DFT results

Zr8N3O2 in C2/m / DFT (r2SCAN) / density of states within about 0.4 eV of the Fermi level: 0.478 states/eV per atom
CaPd12Sn3 in #123, Sn-site Ga (site 2 of 2), 1 in 6 / DFT (r2SCAN) / density of states within about 0.4 eV of the Fermi level: 0.552 states/eV per atom